DFT results

Sc3Sb2 (R-3m) was studied in PBEsol, where its energy of formation equals -0.70 eV per atom.

W$_{4}$Si$_{3}$Ge$_{5}$ (Imm2) was studied in HSE06, where its volume equals 14.3 Å³ per atom.

MgBi2O6 (P42/mnm) (+3% uniaxial strain along [001], other dimensions held) was studied in r2SCAN, where its mean distance to the nearest neighbour equals 2.102 Å, its shortest distance from Mg to its first shell of neighbours equals 2.086 Å and its longest distance from Mg to its first shell of neighbours equals 2.133 Å.

Within PBEsol, GaB2Sb3 (P3m1) is found to have an energy of formation of 0.35 eV per atom.